Computed values

the reaction MoO2Br2* + Al* → MoO2Br* + AlBr* on Mo(110) by r2SCAN+rVV10//rev-vdW-DF2 (remark: this method puts whole depositions too far uphill) → ΔE_rxn (species adsorbed separately) 0.32 eV